GW (G0W0 from PBE) predicts that ordered Sc0.25In0.25Al0.5N [P3m1] has a calculated smallest direct gap of 2.624 eV.
DFT (LDA) predicts that YSc2Al3N6 [C2/m] (+1% biaxial strain in the (001) plane) has a calculated smallest direct gap of 1.693 eV.